Calculated properties

Q: What does r2SCAN on HSE06 geometries give for the Fe interstitial (Fe$_{\mathrm{i}}$) in 4H-silicon carbide (4H polytype, charge +1, spin 3/2, about C3v symmetry, nucleus: Si with 4 C at 1.86 to 1.88 Å, 3.93 Å from the atom with the most spin, mean of 3 alike)?
A: The net spin on the atom (in its Voronoi cell) is 0.017 electrons.

Task: estimate the LAK result for Nb$_{2}$Te$_{3}$ (C2/m, #12) (r2SCAN structure, axes b < c < a) (remark: without dispersion, so weakly bound layers or chains may lie too far apart).
Answer: product ρλ of resistivity and mean free path (constant mean free path, from the conductivity's mean over directions) 52.8 ×10⁻¹⁶ Ω m²

Q: What does ωB97M-V//ωB97X-D3(BJ) give for the gas-phase electron-impact dissociative ionization PtO$_{3}$ + e⁻ → O⁺ + PtO$_{2}$ + 2e⁻ (remark: not checked against measurements; unsure, as CCSD(T) disagrees)?
A: The thermochemical threshold energy at 0 K is 16.13 eV.

Task: estimate the r2SCAN result for an O atom (bonded to 1 In and 4 Zn; 3.52 Å from the defect) at an O vacancy (charge 0; the missing O was bonded to 2 In and 1 Zn; nearest metals Zn at 1.6 Å, In at 1.9 Å, In at 1.9 Å, Ga at 3.3 Å and Zn at 3.6 Å) in amorphous InGaZnO4 (cooled at 3 K/ps) (remark: not checked against measurements; a learned potential made the glass; with the core hole its sign may differ).
Answer: initial-state O 1s binding-energy shift (relative to its element's mean in the defect-free film) 0.18 eV and initial-state O 1s binding-energy shift (relative to the same atom without the defect) -0.04 eV

Task: estimate the r2SCAN+rVV10 result for Ca-doped polar orthorhombic ZrO$_{2}$ (Pca2₁) with Ca on 3.12% of cation sites and charge-compensating vacancies on 1.56% of O sites ((001) film at +2% biaxial strain, one quasi-random Zr31CaO63 cell, uniform polarization reversal through the tetragonal structure) (remark: the tetragonal structure is no minimum here, so the path may pass by others).
Answer: volume per cation site (at the transition state) 35.08 Å³ and calculated band gap (at the transition state) 4.23 eV

Task: estimate the RPBE + dilute-defect thermodynamics result for antisite vanadium on the Al sublattice in vanadium trialuminide (I4/mmm, #139) (site of multiplicity 4 and symmetry -4m2, D022 structure) (remark: not checked against measurements).
Answer: effective (Arrhenius) formation energy at 300 °C (stoichiometric crystal) 1.45 eV, effective (Arrhenius) formation energy at 300 °C (0.2 at.% excess Al) 3.01 eV and effective (Arrhenius) formation energy at 300 °C (0.2 at.% excess V) 0.28 eV

Task: estimate the ωB97M-V/SMD//B3LYP-D4 with no outer waters result for [Ta(C$_{4}$H$_{5}$NO$_{4}$)(OH)$_{3}$]⁰(aq) (distorted octahedral, singlet, ligand bound by 1 amine N and 2 carboxyl O; ligand, in any protonation state: iminodiacetate).
Answer: intrinsic atomic orbital charge on Ta 1.99 e, intrinsic atomic orbital charge on the iminodiacetate ligand -0.99 e, mean intrinsic atomic orbital charge per hydroxide ligand -0.33 e and intrinsic atomic orbital charge on the most positive H 0.430 e

Task: estimate the CCSD(T)//ωB97X-D3(BJ) result for the gas-phase dissociative ionization e⁻ + SnMe2(OH)2 → SnMe(OH)2 + CH3⁺ + 2 e⁻ (remark: not checked against measurements).
Answer: thermochemical threshold energy at 0 K 12.76 eV

Q: What does HSE06 give for N incorporated on the O sublattice paired with the Li interstitial (N$_{\mathrm{O}}$–Li$_{\mathrm{i}}$) in m-hafnium oxide (in its lowest form at each charge) (remark: the pair may not be bound; the supercell may bias an open shell's anisotropy; not checked against measurements)?
A: The transition level above the valence band top at a hydrostatic volume change of -1.5% (+3/+2) is 1.424 eV, the transition level above the valence band top at a hydrostatic volume change of +1.5% (+3/+2) is 1.428 eV, the transition level above the valence band top at -2% biaxial strain in the (001) plane (+3/+2) is 1.416 eV, the transition level above the valence band top at -1% strain under uniaxial stress along [100] (+3/+2) is 1.422 eV and the transition level above the valence band top at +1% strain under uniaxial stress along [100] (+3/+2) is 1.403 eV.

Q: What does rev-vdW-DF2//r2SCAN+rVV10 give for the reaction O-H* + Ru(acac)3 → O-Ru(acac)2* + Hacac (Ru(acac)3 = tris(acetylacetonato)ruthenium) at a full inhibitor layer of (dimethylamino)trimethylsilane (bound by SiMe3(NMe2) + H* → SiC3H9* + C2H7N; 0.7 per nm²) on methylated a-SiO$_{2}$ (SiOCH model) with 2.8 Si-CH$_{3}$ and 1.4 OH per nm² (1.45 nm² cell) (remark: not checked against measurements; one patch of a glass that a learned potential made; the slab may have a lower form)?
A: The reaction energy (from the separated reactants to the adsorbed products) is 0.75 eV.

Task: estimate the ωB97M-V/SMD//B3LYP-D4 result for the aqueous reaction with reactants H$_{2}$O and SiHBr(SiH$_{3}$)$_{2}$ and products HBr and SiH(OH)(SiH$_{3}$)$_{2}$ (undissociated molecules at 1 mol/L in pure water, no explicit solvent) (remark: checked against only a few measurements).
Answer: Gibbs energy of reaction at 25 °C 19.3 kJ/mol and electronic energy of reaction 35.5 kJ/mol

Q: What does r2SCAN+rVV10 give for Er-doped monoclinic Hf$_{0.5}$Zr$_{0.5}$O$_{2}$ (P21/c) with Er on 6.25% of cation sites and charge-compensating vacancies on 1.56% of O sites (clamped to the polar phase's (001) plane at -2% biaxial strain, in its own lowest orientation, one quasi-random Hf15Zr15Er2O63 cell) (remark: not checked against measurements)?
A: The mean static permittivity (at fixed strain) is 17.2, the static permittivity normal to the film (at fixed strain, with its long axis along the film's normal and its twofold axis in the film's plane) is 15.1, the mean optical permittivity is 4.69, the lowest principal static permittivity (at fixed strain) is 14.8, the middle principal static permittivity (at fixed strain) is 18.1 and the highest principal static permittivity (at fixed strain) is 18.8.

Task: estimate the r2SCAN result for O-site Cl in an o-phase Hf$_{0.5}$Zr$_{0.5}$O$_{2}$ capacitor with W(001) top and bottom electrodes (2.3 Å from the electrode's outer plane at interface 1, at a site bonded to 2 Hf + 1 W, 7.5×10¹³ per cm²) (remark: one site in one model; includes a wider rearrangement of the stack; only its sign was checked against measurements).
Answer: shift of the electron barrier (positive if the effective work function rises) 0.18 eV

Q: What does HSE06 give for a Ga atom (bonded to 4 N at 1.89 to 1.95 Å; 1.7 Å into the GaN from the interface at the N face (000-1) of GaN) in a stack of Al2SiO5 on GaN(0001) (remark: one small model of the interface)?
A: The intrinsic-atomic-orbital (IAO) charge of Ga (ground state) is 0.86 e.

Task: estimate the r2SCAN+rVV10 result for the reaction Mg(C5H5)2(g) + H* → MgC5H5* + C5H6(g) (exchange with a surface group; the molecule's C atom bonds to the surface group's H atom, and the rest of the molecule stays on the surface) at a surface Ga atom on In$_{0.25}$Ga$_{0.75}$N(0001) surface with hydrogen adatoms (H on three top atoms in four, 1.11 nm² cell) (remark: not checked against measurements; one random arrangement of the alloy).
Answer: activation barrier (from an intermediate) 1.22 eV, transition-state energy (relative to the separated reactants) 0.09 eV, reverse barrier (from an intermediate) 0.46 eV and overall barrier (largest rise from any state to a later one, desorption included) 1.81 eV

Task: estimate the rev-vdW-DF2 result for the Al(acac)(CH$_{3}$)$_{2}$ adsorbate on the (0001) facet of cobalt (acac: acetylacetonate) (remark: this method missed its lab check).
Answer: adsorption energy (negative if bound) -1.28 eV and formation energy (against Al(s), CH4(g), H2O(g) and H2(g)) 3.40 eV

Task: estimate the RPBE//rev-vdW-DF2 result for the reaction cyclo[CCCH2CH2CH(O)CHCH2CH2]* → cyclo[CCCH2CH2CCH(O)CH2CH2]* + H* on Ir(211) (remark: not checked against measurements).
Answer: reaction energy (each species adsorbed separately) 0.51 eV

Task: estimate the transition-state theory on rev-vdW-DF2//r2SCAN+rVV10 result for the reaction SiH3CH3(g) → SiH2CH3* + H* (dissociative adsorption) at neighbouring atoms of two dimers in one row (bare Si and bare Si) on adsorbate-free Si(001)-(2×1) (2.36 nm² cell) (remark: r2SCAN+rVV10 missed its lab check on barriers; a state with two lone dangling bonds may have a lower, spin-polarized form).
Answer: log10 of the rate constant of crossing the barrier in s⁻¹ (from the adsorbed state, 800 °C) 10.4 and log10 of the rate constant of crossing the barrier in s⁻¹ (from the adsorbed state, 1000 °C) 10.7

Q: What does r2SCAN give for tantalum trialuminide (I4/mmm, #139) (D022 structure, in shear on (010) along [100], other stresses relaxed)?
A: The volume change (at 1.4% shear strain) is 0.0 %, the volume change (at 3.5% shear strain) is 0.1 %, the volume change (at 7% shear strain) is 0.6 %, the volume change (at 10.5% shear strain) is 1.3 %, the volume change (at 14% shear strain) is 2.2 % and the volume change (at 17.5% shear strain) is 3.4 %.

Q: What does r2SCAN+rVV10 give for the reaction P-O + H2O → P-OH + H-O of one molecule with one P-O bond in BPSG oxide with atomic ratios B/Si = 3/14 and P/Si = 2/14 (simulation cell Si$_{28}$B$_{6}$P$_{4}$O$_{75}$) (at one 1.56 Å bond picked as typical, with the attacked P bonded to 4 O, and the leaving O to 1 P and 1 Si at an angle of 147° to the bond) (remark: barely checked against measurements; the glass is a bond-switching model; other bonds change too; probably about 0.2 eV too low, to judge by coupled cluster on molecules; the highest of 2 saddles; the H passes by way of another atom; includes the molecule's move from another atom, where it may react more easily; a higher saddle may lie on the way)?
A: The activation barrier (from the molecule's lowest state beside the bond) is 1.76 eV.

Q: What does r2SCAN give for a Zn atom (neighbours O at 1.89, 1.90 and 2.00 Å; nearest metal Zn at 2.65 Å; 1.94 Å from the defect) at an O vacancy (charge +1; the missing O was bonded to 4 Zn; nearest metals Zn at 1.8 Å, Zn at 1.9 Å, Zn at 2.0 Å, Zn at 2.4 Å and Zn at 3.1 Å) in amorphous Ga-Zn oxide (Ga:Zn = 1:5) (remark: a learned potential made the glass; this form is never the stable one in HSE06)?
A: The net s spin on the atom (in its PAW sphere) is 0.041 electrons, the net p spin on the atom (in its PAW sphere) is 0.055 electrons and the net d spin on the atom (in its PAW sphere) is 0.016 electrons.

Q: What does HSE06 on r2SCAN geometries give for an O atom (bonded to 1 In and 2 Ga; 3.02 Å from the defect) at an O vacancy (charge 0; the missing O was bonded to 2 In and 1 Ga; nearest metals Ga at 1.7 Å, In at 1.9 Å, In at 2.0 Å, Ga at 3.7 Å and In at 3.7 Å) in amorphous In-Ga mixed oxide with a molar In-to-Ga ratio of 1:1 (remark: such values missed their lab check; a learned potential made the glass; the structure isn't a minimum in HSE06)?
A: The quadrupole coupling C_Q of ¹⁷O is 6.09 MHz.

Q: What does rev-vdW-DF2 give for the CCHCHCHCHCH ring adsorbed on Ni(111)?
A: The net Bader charge on the adsorbate is -0.51 e, the work function change on adsorption (one adsorbate per 0.85 nm²) is -0.96 eV and the highest harmonic wavenumber of the adsorbate is 3064 cm-1.

Task: estimate the transition-state theory with Eckart tunneling on ωB97M-V//ωB97X-D3(BJ) result for the gas-phase addition reaction of MoO$_{2}$Cl$_{2}$ with SiH$_{4}$ giving Mo(SiH$_{3}$O)(OH)Cl$_{2}$ (remark: not checked against measurements; needs a change of spin, so may be far slower; may be far slower at low pressure; a path in another spin may be far faster).
Answer: log10 of the rate constant in cm³ molecule⁻¹ s⁻¹ (100 °C, singlet path, high-pressure limit) -38.2, log10 of the rate constant in cm³ molecule⁻¹ s⁻¹ (200 °C, singlet path, high-pressure limit) -33.2, log10 of the rate constant in cm³ molecule⁻¹ s⁻¹ (300 °C, singlet path, high-pressure limit) -29.7 and log10 of the rate constant in cm³ molecule⁻¹ s⁻¹ (400 °C, singlet path, high-pressure limit) -27.3